Simulation summary

PBE0-D3(BJ)/SMD//B3LYP-D4 run on borosilicate glass (BSG) wet-etch step in which aqueous OH⁻ cleaves the B–O bond of the model cluster [BF3-OSiH3]⁻, with 3 extra water molecules treated explicitly, 1 mol L⁻¹ etchant, direct pathway involving no adduct (remark: this method missed its lab check; continuum solvation is poor at so high a charge) finished: Δ‡G at 25 °C (greatest increase from the reactants or any preceding local minimum) = 198.0 kJ mol⁻¹, log10 of the reaction rate per bond in 1/s from the Eyring equation at 25 °C with 1 M etchant = -21.9
ωB97M-V/C-PCM//B3LYP-D4 run on the aqueous cleavage of the Zr-O bond of Zr(OH)3-OZr(OH)3 (a cluster model of ZrO2) by water, no further explicit waters, etchant at 1 mol/L, hydrolysis (remark: this method missed its lab check; the metal has fewer neighbors than in many solids, so may react far more easily than its film; the metal may hold too few waters; ωB97M-V's barriers on metals are below measured ones; forms with a further bridge, which can be much lower, were left out) finished: Δ‡G at 25 °C (greatest increase from the reactants or any preceding local minimum) = 72.7 kJ mol⁻¹, log₁₀(k_TST/s⁻¹) per bond (pure H₂O, 25 °C) = 0.1
PBE0-D3(BJ)/SMD//B3LYP-D4 run on Si–H hydrolysis of SiH3-H (aqueous, NH3-assisted), microsolvated by 3 extra waters, 1 mol/L etchant, associative route (remark: this method missed its lab check; rough, as its top isn't a saddle) finished: Δ‡G at 25 °C (greatest increase from the reactants or any preceding local minimum) = 88.9 kJ mol⁻¹, log10 of the reaction rate per bond in 1/s from the Eyring equation at 25 °C with 1 M etchant = -2.8
PBE0-D3(BJ)/SMD//B3LYP-D4 run on NH3-facilitated water attack on cluster-modeled SiGe (Si(GeH3)2(OH)-GeH3) with Si-Ge bond rupture in an aqueous medium, with 3 extra water molecules treated explicitly, 1 mol L⁻¹ etchant, direct pathway involving no adduct (remark: this method missed its lab check; ωB97M-V's barriers for Ge and SiGe are far above those from measured etch rates) finished: Δ‡G at 25 °C (greatest increase from the reactants or any preceding local minimum) = 53.3 kJ mol⁻¹, log10 of the reaction rate per bond in 1/s from the Eyring equation at 25 °C with 1 M etchant = 3.5
r2SCAN-D4/SMD//B3LYP-D4 run on wet-etch reaction in which aqueous OH⁻ breaks the Ge-Ge bond of germanium modeled as a GeH2(GeH3)-GeH3 cluster, with 4 extra water molecules treated explicitly, 1 mol L⁻¹ etchant, direct pathway involving no adduct (remark: this method missed its lab check; ωB97M-V's barriers for Ge and SiGe are far above those from measured etch rates) finished: Δ‡G at 25 °C (greatest increase from the reactants or any preceding local minimum) = 99.1 kJ mol⁻¹, log10 of the reaction rate per bond in 1/s from the Eyring equation at 25 °C with 1 M etchant = -4.6
r2SCAN-D4/SMD//B3LYP-D4 run on aqueous Cl2 oxidation of Si–H in Si(OSiH3)3-H, a native-oxide-on-silicon cluster model, single-step oxidation in 1 M etchant, 3 extra water molecules treated explicitly (remark: this method missed its lab check) finished: Δ‡G at 25 °C (greatest increase from the reactants or any preceding local minimum) = 68.5 kJ mol⁻¹, log10 of the reaction rate per bond in 1/s from the Eyring equation at 25 °C with 1 M etchant = 0.8
ωB97M-V/SMD//B3LYP-D4 run on aqueous-phase attack of the HF2⁻ ion that cleaves the Si–N bond of SiF3-N(SiH3)2 (a cluster representing silicon nitride), with 4 extra explicit water molecules and 1 M etchant, via an associative route other than the lowest route identified (remark: this method missed its lab check; ωB97M-V's Si-N barriers are far below those from measured etch rates) finished: Δ‡G at 25 °C (greatest increase from the reactants or any preceding local minimum) = 34.4 kJ mol⁻¹
LC-ωPBE-D3(BJ)/SMD//B3LYP-D4 run on the aqueous cleavage of the Si-P bond of Si(OH)3-PH2 (a cluster model of phosphorus-doped silicon) by HF, 3 further explicit waters, etchant at 1 mol/L, an alternative to the lowest path found, direct path with no adduct (remark: this method missed its lab check) finished: Δ‡G at 25 °C (greatest increase from the reactants or any preceding local minimum) = 65.6 kJ mol⁻¹
LC-ωPBE-D3(BJ)/SMD//B3LYP-D4 run on reaction in which H2O2 in water oxidizes the gallium–arsenic bond of the GaAs model cluster Ga(OH)2(H2O)-AsH2, 1 M etchant plus 6 more explicit water molecules, one-step oxidation channel, not the lowest channel identified (remark: this method missed its lab check; a closed shell was kept, though an open one is lower; the metal has fewer neighbors than in many solids, so may react far more easily than its film; the metal may hold too few waters; ωB97M-V's barriers on metals are below measured ones) finished: Δ‡G at 25 °C (greatest increase from the reactants or any preceding local minimum) = 163.5 kJ mol⁻¹
ωB97M-V/C-PCM//B3LYP-D4 run on the aqueous cleavage of the Si-O bond of SiF-O at a corner of the cube Si8O12, whose other corners bear H (a cluster model of SiO2) by water, 3 further explicit waters, in pure water, an alternative to the lowest path found, associative path (remark: this method missed its lab check) finished: Δ‡G at 25 °C (greatest increase from the reactants or any preceding local minimum) = 79.9 kJ mol⁻¹
DLPNO-CCSD(T)/CBS//B3LYP-D4 plus ωB97M-V/SMD solvation run on the aqueous cleavage of the Si-O bond of SiF3-OSiH3 (a cluster model of SiO2) by HF2⁻, no further explicit waters, etchant at 1 mol/L, associative path (remark: this method missed its lab check; with so few waters the barrier may be far off) finished: Δ‡G at 25 °C (greatest increase from the reactants or any preceding local minimum) = 70.4 kJ mol⁻¹, log10 of the reaction rate per bond in 1/s from the Eyring equation at 25 °C with 1 M etchant = 0.5
LC-ωPBE-D3(BJ)/SMD//B3LYP-D4 run on the aqueous cleavage of the Ti-N bond of Ti(OH)3-NHTi(OH)3 (a cluster model of the oxidised surface of a nitride of Ti) by HO2⁻ (keeping its O-O bond), 3 further explicit waters, etchant at 1 mol/L, a path on which the metal first binds the new group (remark: this method missed its lab check; the metal has fewer neighbors than in many solids, so may react far more easily than its film; the metal may hold too few waters; ωB97M-V's barriers on metals are below measured ones; forms with a further bridge, which can be much lower, were left out) finished: Δ‡G at 25 °C (greatest increase from the reactants or any preceding local minimum) = 32.3 kJ mol⁻¹, log10 of the reaction rate per bond in 1/s from the Eyring equation at 25 °C with 1 M etchant = 7.1
r2SCAN-D4/SMD//B3LYP-D4 run on neutral hydrolysis in water of the Sc–O bond in the Sc silicate cluster model Sc(OH)2(H2O)–OSi(OH)3, 3 extra explicit H2O, pure water, hydrolysis reaction (remark: this method missed its lab check; the metal has fewer neighbors than in many solids, so may react far more easily than its film; the metal may hold too few waters; ωB97M-V's barriers on metals are below measured ones; forms with a further bridge, which can be much lower, were left out) finished: Δ‡G at 25 °C (greatest increase from the reactants or any preceding local minimum) = 47.3 kJ mol⁻¹, log₁₀(k_TST/s⁻¹) per bond (pure H₂O, 25 °C) = 4.5
PBE0-D3(BJ)/SMD//B3LYP-D4 run on aqueous Si-O scission with F⁻ as the etching species (Si(OSiH3)(OH)2-OSiH3 cluster for SiO2), 1 explicit waters beyond the reactants, c(etchant) = 1 mol/L, associative (remark: this method missed its lab check; with so few waters the barrier may be far off) finished: Δ‡G at 25 °C (greatest increase from the reactants or any preceding local minimum) = 52.8 kJ mol⁻¹, log10 of the reaction rate per bond in 1/s from the Eyring equation at 25 °C with 1 M etchant = 3.5
ωB97M-V/SMD//B3LYP-D4 run on wet-chemical oxidation of the Ge-Si bond of the SiGe model cluster GeH2(OH)-SiH3 by AcOOH with HF in water, 3 extra explicit H2O, preassociated etchant at 1 mol/L, multistep oxidation (remark: this method missed its lab check; ωB97M-V's barriers for Ge and SiGe are far above those from measured etch rates) finished: Δ‡G at 25 °C (greatest increase from the reactants or any preceding local minimum) = 86.4 kJ mol⁻¹, log10(k_Eyring/s⁻¹) per bond at 25 °C with 1 mol/L pre-associated etchant = -2.3
LC-ωPBE-D3(BJ)/SMD//B3LYP-D4 run on the aqueous cleavage of the Si-N bond of Si(OPO(OH)2)(OH)2-NHSiH3 (a cluster model of nitride in phosphoric acid) by H3PO4 with H3O⁺, 3 further explicit waters, etchant at 1 mol/L, its parts already together, an alternative to the lowest path found, associative path (remark: this method missed its lab check; ωB97M-V's Si-N barriers are far below those from measured etch rates) finished: Δ‡G at 25 °C (greatest increase from the reactants or any preceding local minimum) = 31.9 kJ mol⁻¹
LC-ωPBE-D3(BJ)/SMD//B3LYP-D4 run on aqueous cleavage of the Si-C bond of Si(OH)-CH2 at a corner of the cage Si4(CH2)6, whose other corners bear H (a cluster model of SiC) by water, 3 further explicit waters, in pure water, a second alternative to the lowest path found, direct path with no adduct (remark: this method missed its lab check) finished: Δ‡G at 25 °C (greatest increase from the reactants or any preceding local minimum) = 208.9 kJ mol⁻¹
ωB97M-V/C-PCM//B3LYP-D4 run on aqueous H3PO4 cleavage of the B-N bond of the B(NH2)(OH)-NHB(NH2)2 cluster, a model of boron nitride, microsolvated by 3 extra waters, 1 mol/L etchant, associative route (remark: this method missed its lab check; probably overstates the barrier, as another protonated group would leave first) finished: Δ‡G at 25 °C (greatest increase from the reactants or any preceding local minimum) = 43.5 kJ mol⁻¹, log10 of the reaction rate per bond in 1/s from the Eyring equation at 25 °C with 1 M etchant = 5.2
LC-ωPBE-D3(BJ)/SMD//B3LYP-D4 run on the aqueous oxidation of the Si-Si bond of SiH2(NH2)-SiH3 (a cluster model of silicon-rich nitride) by HO2⁻, 3 further explicit waters, etchant at 1 mol/L, an alternative to the lowest path found, multistep oxidation (remark: this method missed its lab check) finished: Δ‡G at 25 °C (greatest increase from the reactants or any preceding local minimum) = 48.2 kJ mol⁻¹
LC-ωPBE-D3(BJ)/SMD//B3LYP-D4 run on wet-etch step in which aqueous OH⁻ breaks the Ge-O bond of the SiGe oxide model Ge(OH)3-OSiH3, microsolvated by 6 extra waters, 1 mol/L etchant, associative route (remark: this method missed its lab check) finished: Δ‡G at 25 °C (greatest increase from the reactants or any preceding local minimum) = 31.4 kJ mol⁻¹, log10 of the reaction rate per bond in 1/s from the Eyring equation at 25 °C with 1 M etchant = 7.3
r2SCAN-D4/SMD//B3LYP-D4 run on H3PO4-facilitated splitting of the Si–N linkage of Si(NH2)2F-NH2 (a molecular model of silicon nitride) by water in aqueous media, with 3 extra explicit water molecules and 1 M etchant, via an associative route other than the lowest route identified (remark: this method missed its lab check; ωB97M-V's Si-N barriers are far below those from measured etch rates) finished: Δ‡G at 25 °C (greatest increase from the reactants or any preceding local minimum) = 51.6 kJ mol⁻¹
ωB97M-V/SMD//B3LYP-D4 run on aqueous cleavage of the Ge-Si bond of GeH2-Si on an edge of a ten-atom cage cut from silicon and capped with H, as on a (100) face, with Si elsewhere (a cluster model of SiGe) by OH⁻, with 3 extra water molecules treated explicitly, 1 mol L⁻¹ etchant, direct pathway involving no adduct (remark: this method missed its lab check; ωB97M-V's barriers for Ge and SiGe are far above those from measured etch rates) finished: Δ‡G at 25 °C (greatest increase from the reactants or any preceding local minimum) = 116.3 kJ mol⁻¹, log10 of the reaction rate per bond in 1/s from the Eyring equation at 25 °C with 1 M etchant = -7.6, log10 of the bimolecular Eyring rate constant per bond (L mol⁻¹ s⁻¹, 25 °C, dilute limit) = -7.6
PBE0-D3(BJ)/SMD//B3LYP-D4 run on aqueous-phase reaction of HF2⁻ with Si(SiH3)(OH)2-SiH3 (Si cluster model) that breaks the Si-Si bond, microsolvated by 6 extra waters, 1 mol/L etchant, associative route (remark: this method missed its lab check) finished: Δ‡G at 25 °C (greatest increase from the reactants or any preceding local minimum) = 56.5 kJ mol⁻¹, log10 of the reaction rate per bond in 1/s from the Eyring equation at 25 °C with 1 M etchant = 2.9
r2SCAN-D4/SMD//B3LYP-D4 run on aqueous cleavage of the Ge-O bond of GeH(GeH3)2-OH (a cluster model of germanium) by OH⁻, microsolvated by 3 extra waters, 1 mol/L etchant, associative route (remark: this method missed its lab check) finished: Δ‡G at 25 °C (greatest increase from the reactants or any preceding local minimum) = 32.8 kJ mol⁻¹, log10 of the reaction rate per bond in 1/s from the Eyring equation at 25 °C with 1 M etchant = 7.0